[PBEsol] AuCa2Ga4Pd3 in P-4m2, neutral gold-on-calcium antisite defect (Au_Ca), 30-atom cell, from the pure elements: formation energy E_f = 2.4 eV